PBEsol predicts that YScIn4Al2N8 (Fmm2) (remark: doubtful: it includes the strain energy of another functional's geometry) has an energy of mixing from ScIn2AlN4 and YIn2AlN4 in the Pmm2 structure of 2.168 meV/atom.